DFT results

Formula  Symmetry  System  Theory  Remark  Result  lab value
NiAs-type MnSb  -  -  DFT-PBE  -  density of states within about 0.2 eV of the Fermi energy 0.590 states/eV per atom; spin polarisation near the Fermi level -4.89 %; largest local magnetic moment (spin contribution) 3.257 μ_B  ordered moment = 3.3 μB (powder, for Mn, 293 K, form factor extrapolated to H = 0, neutron diffraction)
NiTeSe  P3m1  +1% uniaxial strain along [0001]  DFT-r2SCAN  -  density of states within about 0.2 eV of the Fermi energy 0.435 states/eV per atom; Fermi velocity averaged over the Fermi surface 5.537 10⁵ m/s  -
Ir3W  Pm-3m  -  DFT-PBE  -  density of states within about 0.2 eV of the Fermi energy 0.704 states/eV per atom; Fermi velocity averaged over the Fermi surface 4.569 10⁵ m/s  -
BaGaIn2NaP4  P-42m  [001] axis strained uniaxially by -1.5%  PBEsol+D3(BJ)  doubtful  density of states within about 0.2 eV of the Fermi energy 0.054 states/eV per atom  -
HfS4Sn  Cmmm  under an applied pressure of 3 GPa  DFT-r2SCAN  -  density of states within about 0.2 eV of the Fermi energy 0.029 states/eV per atom  -
CuO2Sn  P4mm  (001) in-plane biaxial strain of -3.6%, no out-of-plane cell relaxation  PBE+D3(BJ)  -  density of states within about 0.2 eV of the Fermi energy 0.274 states/eV per atom; E_strained − E_unstrained 31.99 meV/atom; avg. in-plane stress (+ = tension) -9.886 GPa  -
Al2Cu  P-3m1  -  DFT (LDA)  -  density of states within about 0.2 eV of the Fermi energy 0.234 states/eV per atom  -
Cu2PdSn  P21/m  -  DFT-PBEsol  -  density of states within about 0.2 eV of the Fermi energy 0.352 states/eV per atom  -
B2 CoFe  Pm-3m  (001) biaxial strain, ε = -1.2%  DFT-PBE  -  density of states within about 0.2 eV of the Fermi energy 0.734 states/eV per atom; Fermi velocity averaged over the Fermi surface 3.828 10⁵ m/s; spin polarisation near the Fermi level -58.17 %; largest local magnetic moment (spin contribution) 2.738 μ_B  unstrained CoFe (CuZn type, Pm-3m): ordered moment = 3 μB (for Fe, ordered state)
Ge2SiSn  P3m1  -  DFT-PBEsol  -  density of states within about 0.2 eV of the Fermi energy 0.060 states/eV per atom  -
GaIn2S3Se  P3m1  [11-20] axis strained uniaxially by +3%  rev-vdW-DF2  -  density of states within about 0.2 eV of the Fermi energy 0.427 states/eV per atom; E_strained − E_unstrained 1.431 meV/atom; uniaxial stress (tension positive) 0.830 GPa  -
HfZr  P-6m2  -  DFT-PBE  -  density of states within about 0.2 eV of the Fermi energy 0.907 states/eV per atom; Fermi velocity averaged over the Fermi surface 3.112 10⁵ m/s  -